DFT results

Q: What does r²SCAN+rVV10 give for the (112) surface of PbBi3S6 (Cmc21) (remark: perhaps lowered by a distortion)?
A: The E_surf is 0.32 J/m².

Q: What does r²SCAN+rVV10 give for orthorhombic Tl2Cu2SnTe4 (Fmm2, orthorhombic)?
A: The mass density is 7.58 g/cm^3, the formation energy ΔEcp relative to the most competing phases is 20 meV/atom and the energy of cohesion is 3.14 eV/atom.

Q: What does r²SCAN give for alpha-PbO2?
A: The mass density is 9.66 g/cm^3, the formation energy ΔEcp relative to the most competing phases is -44 meV/atom and the energy of cohesion is 3.80 eV/atom.
Experiment gives PbO2 (Pbcn) a density of 9.8 g/cm³ (α (columbite), X-ray). Experiment gives PbO2 (P42/mnm) a cohesive energy of 3.34 eV per atom (heats of formation).

Task: estimate the r²SCAN result for triclinic LiNd(SO4)2 (P-1, triclinic).
Answer: cell volume per atom 12.5 Å^3/atom

Task: estimate the r²SCAN result for tetragonal HfTi2Ge (P4_2/n, tetragonal).
Answer: cell volume per atom 18.2 Å^3/atom

Q: What does r²SCAN, against HSE06's band edges give for a Ra atom occupying an Y lattice site in Y2Mo4O15 (P21/c, monoclinic)?
A: The donor ionization energy is 3.63 eV, the acceptor transition level relative to the valence band maximum is 1.22 eV and the depth ΔE of the deepest defect level from the closer of Ec and Ev is 1.22 eV.

Q: What does HSE06 give for monoclinic ScP5 (P2_1/m, monoclinic)?
A: The theoretical energy gap is 0.77 eV.

Q: What does r²SCAN+U+rVV10 give for orthorhombic Sr2CuF6 (Cmce, orthorhombic)?
A: The formation enthalpy is -3.47 eV/atom.

Q: What does r²SCAN give for IrCuBe2 (Fm-3m)?
A: The net magnetization is 0.00 μB/atom.

Task: estimate the r²SCAN+rVV10 result for tetragonal La5PdSe4 (I4/mmm, tetragonal).
Answer: K0 73 GPa

Task: estimate the r²SCAN+rVV10 result for monoclinic Ga3BN4 (Cm, monoclinic).
Answer: net magnetization 0.00 μB/atom

Q: What does r²SCAN give for alpha-GdB3O6(10-1)?
A: The E_surf is 0.52 J/m².

Q: What does r²SCAN give for the (10-1) surface of X2-Sc2SiO5 (C2/c)?
A: The E_surf is 1.01 J/m².

Q: What does r²SCANh give for orthorhombic CuGaSeS (I2_12_12_1, orthorhombic)?
A: The cell volume per atom is 20.1 Å^3/atom.

Task: estimate the r²SCAN+rVV10 result for V_Bi^{0} in monoclinic CsBi5Te8 (C2/m, monoclinic).
Answer: net moment change per monovacancy (ΔM_vac) 1 μB

Q: What does PBE0 give for rhombohedral NiSi16N31 (R3, rhombohedral)?
A: The cell volume per atom is 7.4 Å^3/atom.